HfTaNbN3 [P21/m], neutral missing niobium atom, 24-atom supercell, referenced to the pure elements / DFT-PBEsol / formation energy 0.97 eV